DFT results

Calculations on the (110) face of TiZr4SiSb2 (I4/mcm, #140) with r2SCAN+rVV10 yield an E_surf of 1.7 J/m^2.

With r2SCAN meta-GGA, we obtain for the (11-20) surface of LaPd5 (P6/mmm) an E_surf of 1.4 J/m^2.

Calculations on the (311) face of AlCo4Zr (F-43m, #216) with r2SCAN meta-GGA yield an E_surf of 2.3 J/m^2.

Calculations on the (001) face of Sn4GaCa23O32 (Cm, #8) with r2SCAN meta-GGA (remark: may be polar) yield an E_surf of 0.8 J/m^2.

Calculations on the (100) face of AlHo3N (Pm-3m, #221) with r2SCAN meta-GGA yield an E_surf of 1.3 J/m^2.

Calculations on the (31-1) face of In3AgMg6 (P2_1/m, #11) with r2SCAN meta-GGA yield an E_surf of 0.5 J/m^2.

With r2SCAN+rVV10, we obtain for the (101) face of Ag2KSbS4 (I-42m, #121) an E_surf of 0.3 J/m^2.

Calculations on the (101) surface of AgIn2I3 (Pnma) with r2SCAN+rVV10 yield an E_surf of 0.2 J/m^2.

Calculations on the (331) face of Pt7Er (Fm-3m, #225) with r2SCAN meta-GGA yield an E_surf of 1.8 J/m^2.

Calculations on the (100) surface of Al2VO5 (Cmcm) with r2SCAN+U+rVV10 yield an E_surf of 1.4 J/m^2.

Calculations on the (-111) face of WAl7Y24O48 (P1, #1) with r2SCAN meta-GGA yield an E_surf of 1.1 J/m^2.

With r2SCAN+rVV10, we obtain for the (10-1) face of Ga4Na3KSe6 (C2/m, #12) an E_surf of 0.5 J/m^2.